[HSEsol] wolfram (W) (space group Im-3m): B0 = 350 GPa [measured: bulk modulus = 300 GPa (single crystal, from single-crystal elastic constants)]